{"formula": "orthorhombic NdTe₂Se", "sg": "Cmcm", "xc": "r²SCAN+rVV10", "Drude plasma energy ħΩ_p [eV]": 6.46, "√⟨v_F²⟩ [×10⁵ m/s]": 16.9, "resistivity–mean free path product (ρλ) [×10⁻¹⁶ Ω m²]": 20.0, "ω_p,min [eV]": 0.37, "maximum plasma frequency [eV]": 8.04, "ρλ product along the best axis [×10⁻¹⁶ Ω m²]": 12.9}
{"formula": "orthorhombic CaZn₅Al₂", "sg": "Immm", "xc": "DFT-r2SCAN", "Drude plasma energy ħΩ_p [eV]": 5.80, "√⟨v_F²⟩ [×10⁵ m/s]": 9.46, "resistivity–mean free path product (ρλ) [×10⁻¹⁶ Ω m²]": 14.5, "ω_p,min [eV]": 5.01, "maximum plasma frequency [eV]": 6.55, "ρλ product along the best axis [×10⁻¹⁶ Ω m²]": 12.3}
{"formula": "hexagonal YbCu₅", "sg": "P6/mmm", "xc": "DFT-r2SCAN", "Drude plasma energy ħΩ_p [eV]": 5.59, "√⟨v_F²⟩ [×10⁵ m/s]": 5.35, "resistivity–mean free path product (ρλ) [×10⁻¹⁶ Ω m²]": 9.18, "ω_p,min [eV]": 4.74, "maximum plasma frequency [eV]": 6.98, "ρλ product along the best axis [×10⁻¹⁶ Ω m²]": 6.29}
{"formula": "monoclinic Pd₃ZnSb", "sg": "P2₁/m", "xc": "DFT-r2SCAN", "Drude plasma energy ħΩ_p [eV]": 5.36, "√⟨v_F²⟩ [×10⁵ m/s]": 6.92, "resistivity–mean free path product (ρλ) [×10⁻¹⁶ Ω m²]": 12.4, "ω_p,min [eV]": 4.15, "maximum plasma frequency [eV]": 6.42, "ρλ product along the best axis [×10⁻¹⁶ Ω m²]": 8.81}
{"formula": "tetragonal Ti₂NiPdAu₂Al₂", "sg": "P-4m2", "xc": "DFT-r2SCAN", "Drude plasma energy ħΩ_p [eV]": 4.30, "√⟨v_F²⟩ [×10⁵ m/s]": 4.33, "resistivity–mean free path product (ρλ) [×10⁻¹⁶ Ω m²]": 12.1, "ω_p,min [eV]": 4.17, "maximum plasma frequency [eV]": 4.36, "ρλ product along the best axis [×10⁻¹⁶ Ω m²]": 11.8}
{"formula": "orthorhombic ScNiP", "sg": "Pnma", "xc": "DFT-r2SCAN", "Drude plasma energy ħΩ_p [eV]": 0.73, "√⟨v_F²⟩ [×10⁵ m/s]": 2.72, "resistivity–mean free path product (ρλ) [×10⁻¹⁶ Ω m²]": 283, "ω_p,min [eV]": 0.56, "maximum plasma frequency [eV]": 0.96, "ρλ product along the best axis [×10⁻¹⁶ Ω m²]": 176}
{"formula": "monoclinic Bi₅Cu₄S₁₀", "sg": "C2/m", "xc": "DFT-r2SCAN", "Drude plasma energy ħΩ_p [eV]": 1.34, "√⟨v_F²⟩ [×10⁵ m/s]": 2.00, "resistivity–mean free path product (ρλ) [×10⁻¹⁶ Ω m²]": 65.1, "ω_p,min [eV]": 0.46, "maximum plasma frequency [eV]": 1.78, "ρλ product along the best axis [×10⁻¹⁶ Ω m²]": 42.8}
{"formula": "tetragonal Zr₄CuZn", "sg": "P4/mcc", "xc": "DFT-r2SCAN", "Drude plasma energy ħΩ_p [eV]": 2.62, "√⟨v_F²⟩ [×10⁵ m/s]": 2.15, "resistivity–mean free path product (ρλ) [×10⁻¹⁶ Ω m²]": 17.0, "ω_p,min [eV]": 2.41, "maximum plasma frequency [eV]": 2.72, "ρλ product along the best axis [×10⁻¹⁶ Ω m²]": 15.9}
{"formula": "tetragonal Ca₂Rh₄PtSb₃", "sg": "P-4m2", "xc": "DFT-r2SCAN", "Drude plasma energy ħΩ_p [eV]": 3.14, "√⟨v_F²⟩ [×10⁵ m/s]": 3.15, "resistivity–mean free path product (ρλ) [×10⁻¹⁶ Ω m²]": 16.9, "ω_p,min [eV]": 2.42, "maximum plasma frequency [eV]": 3.45, "ρλ product along the best axis [×10⁻¹⁶ Ω m²]": 14.2}
{"formula": "ScTi2Ru", "sg": "Immm", "xc": "DFT-r2SCAN", "Drude plasma energy ħΩ_p [eV]": 3.53, "√⟨v_F²⟩ [×10⁵ m/s]": 3.56, "resistivity–mean free path product (ρλ) [×10⁻¹⁶ Ω m²]": 14.8, "ω_p,min [eV]": 3.16, "maximum plasma frequency [eV]": 3.93, "ρλ product along the best axis [×10⁻¹⁶ Ω m²]": 11.4}
{"formula": "hexagonal CaCo₃Rh₃As₄", "sg": "P-6m2", "xc": "DFT-r2SCAN", "Drude plasma energy ħΩ_p [eV]": 1.52, "√⟨v_F²⟩ [×10⁵ m/s]": 1.75, "resistivity–mean free path product (ρλ) [×10⁻¹⁶ Ω m²]": 40.5, "ω_p,min [eV]": 1.29, "maximum plasma frequency [eV]": 1.63, "ρλ product along the best axis [×10⁻¹⁶ Ω m²]": 36.5}
{"formula": "monoclinic Rb₃SnBiSb₂", "sg": "Cm", "xc": "r²SCAN+rVV10", "Drude plasma energy ħΩ_p [eV]": 0.30, "√⟨v_F²⟩ [×10⁵ m/s]": 2.60, "ω_p,min [eV]": 0.23, "maximum plasma frequency [eV]": 0.36}